Simulation summary

According to r2SCAN meta-GGA, MgB7 in Imma, no. 74 has a polaron effective mass m_p* (holes) of 1.7 mₑ. According to r2SCAN meta-GGA, filled skutterudite CeFe4P12 (at 600 K) has a frequency at 50% cumulative lattice thermal conductivity for 100 nm grains of 172 cm-1 and a frequency at 90% cumulative lattice thermal conductivity for 100 nm grains of 285 cm-1. At the r²SCAN with HSE06 band edges level, a Ru/AlGaAs2(110) stack (remark: this method failed a lab check: a barrier's change between two contacts on one III–V crystal; this method failed a lab check: a barrier's change between two nitrides or other such compounds on Si or Ge) shows a Φ_Bn of 0.58 eV and a Φ_Bp of 1.16 eV. At the r²SCAN+rVV10 level, BeS(111)A deposited on BAs(111)B, fit 4 shows an interface dipole of 0.12 eV. According to r2SCAN meta-GGA, Hf2MoAu in P4/mmm, no. 123 has a Hf-site V_zz of 8.08 ×10²¹ V/m², an unsigned quadrupole coupling constant (QCC) of Hf of 658 MHz and a highest ν_NQR(Hf) of 141 MHz. At the r²SCAN with HSE06 band edges level, interstitial B in Tl3BS3 in P21/m (in the growth that favours it most) (remark: further charges may be stable) shows an E_f(q = +3, E_F = E_VBM) of -0.24 eV, an E_f(q = +2, E_F = E_VBM) of 0.65 eV, an E_f(q = +1, E_F = E_VBM) of 1.36 eV, an E_f(q = 0, E_F = E_VBM) of 2.50 eV and an E_f(q = -1, E_F = E_VBM) of 3.86 eV. According to r2SCAN meta-GGA, the 197Au Mössbauer spectrum of VAu in C2/m has a Mössbauer quadrupole splitting of gold of 0.27 mm/s, an Au-site V_zz of 2.55 ×10²¹ V/m² and an EFG asymmetry parameter η at the Au site of 0.13. At the r²SCAN with spin–orbit coupling level, WMoTe2Se2 in P3m1, no. 156 shows an energy separation of the spin-split valence bands of 470 meV. According to r2SCAN meta-GGA, the 197Au Mössbauer spectrum of Ca2Pd2Au in Immm, no. 71 has a Mössbauer quadrupole splitting of gold of 3.14 mm/s, an Au-site V_zz of 26.9 ×10²¹ V/m² and an EFG asymmetry parameter η at the Au site of 0.79. At the r²SCAN+rVV10 level, Na3Ce3US8 in R-3m, no. 166 shows a magnetization M of 0.3 μB per atom. At the HSE06 hybrid DFT level, La3Ni2O6 in I4/mmm shows a calculated minimum vertical gap between the valence and conduction bands of 2.74 eV. At the r²SCAN+rVV10 and r²SCAN level, KPb2Br5 in I4/mcm, no. 140 shows a conduction-band polaron mass of 1.9 mₑ. According to r2SCAN meta-GGA, Ni2AuAl in P4/mmm, no. 123 has an unsigned quadrupole coupling constant (QCC) of Au of 188 MHz and a highest ν_NQR(Au) of 94.1 MHz. Experimentally, Cu3N (Pm-3m) has an optical gap of 1.92 eV (anti-ReO3, UV-vis absorption). At the G0W0@r²SCAN, plus r²SCAN's shift by spin-orbit coupling level, cubic Cu3N (on the r2SCAN structure) shows a calculated bandgap of 0.7 eV. According to GW (G0W0@r²SCAN), AgZnAsO4 in I-4, no. 82 has a calculated bandgap of 3.8 eV. According to r2SCAN meta-GGA, La2NiIr4P3 in P-4m2, no. 115 has an EFG asymmetry parameter η at the La site of 0.14.